Computed values

According to DFT-HSE06, LuBr$_2$F (Immm) has a calculated E$_g$^dir of 5.32 eV.
At the derived from perturbation theory for the dielectric response (r2SCAN) level, ZrOF$_2$·2H$_2$O (Pnnm) shows a greatest of the three principal refractive indices of 1.86 and a maximum principal value of the zirconium Born effective charge tensor of 7.99 e.
According to DFT-r2SCAN, SrPdS2 (P4/mbm) has a net magnetic moment μ of 0.00 Bohr magnetons per atom.
According to DFT-HSE06, Pb$_2$TlS$_2$Br (C2/m) has a calculated E$_g$^dir of 1.77 eV.